Calculated properties

r2SCAN+rVV10 gives the NdOCl(001) (P4/nmm)/CuInSe2(110) (I-42d) interface a work of separation W_sep of 0.324 J/m2, a shortest interfacial contact distance of 2.80 Å and an interface dipole Δ of -0.134 eV.
r2SCAN+rVV10 with HSE06 band edges gives Au(111) (Fm-3m)/Lu2WO6(001) (P2/c), fit 4 (remark: this method failed a lab check: a barrier's change between two metals on one substrate) an electron Schottky barrier of 1.26 eV and a hole Schottky barrier of 3.48 eV.
r2SCAN+rVV10 with HSE06 band edges gives Fm-3m BaO(100) on Cmcm Sr3Sn2O7(100) a barrier height for holes going from BaO to Sr3Sn2O7 of 0.713 eV and a barrier height for electrons going from Sr3Sn2O7 to BaO of -0.190 eV.
r2SCAN gives Sr3PdBi2 (Pnma) a formation enthalpy of -1.01 eV atom⁻¹.
r2SCAN predicts that Cu2SiS3 (#36) has a ρ of 3.99 g/cc, an E_hull (compound itself excluded from the hull) of 8 meV per atom and an energy of cohesion of 4.10 eV atom⁻¹. In the lab, it shows a density of 3.81 g/cm³ (high-temperature form).
r2SCAN+rVV10 gives the MoTe2(0001) (P63/mmc)/CaO2H2(0001) (P-3m1) interface a work of separation W_sep of 0.278 J/m2, a shortest interfacial contact distance of 3.08 Å and an interface dipole Δ of 0.510 eV.
r2SCAN+rVV10 gives I4/mmm OsAl2(110) on F-43m GaAs(111)A, fit 2 a work of separation W_sep of 2.10 J/m2, a shortest interfacial contact distance of 2.41 Å and an interface dipole Δ of -0.224 eV.
r2SCAN+rVV10 with HSE06 band edges predicts that a MgO(100) (Fm-3m)/AlAs(110) (F-43m) junction has a barrier height for holes going from MgO to AlAs of -2.74 eV and a barrier height for electrons going from AlAs to MgO of 1.97 eV.
r2SCAN+rVV10 with HSE06 band edges gives a Cu3TaTe4(100) (P-43m)/GaAs(100) (F-43m) junction, fit 2 a barrier height for holes going from Cu3TaTe4 to GaAs of -0.679 eV and a barrier height for electrons going from GaAs to Cu3TaTe4 of -0.352 eV.
r2SCAN+rVV10 predicts that the Ag3PO4(100) (P-43n)/MgGeP2(001) (I-42d) interface has a work of separation W_sep of 2.02 J/m2, a shortest interfacial contact distance of 1.98 Å and an interface dipole Δ of 0.779 eV.
r2SCAN+rVV10 with HSE06 band edges predicts that Cmcm BaPd(010) on I-43d Sc4C3(100) (remark: this method failed a lab check: a barrier's change between two metals on one substrate) has an electron Schottky barrier of 0.711 eV and a hole Schottky barrier of 0.258 eV.
r2SCAN+rVV10 predicts that the Ti2Se(010) (Pnnm)/Au(111) (Fm-3m) interface has a work of separation W_sep of 2.51 J/m2, a shortest interfacial contact distance of 2.63 Å and a ΔΦ (Ti2Se relative to Au) of -1.48 eV.